Task: estimate the DFT (r2SCAN) result for CrNiRh2 in P4/mmm.
Answer: imaginary dielectric function ε_2 (interband only) at 3 eV 18 and imaginary dielectric function ε_2 (interband only) at 5 eV 5.3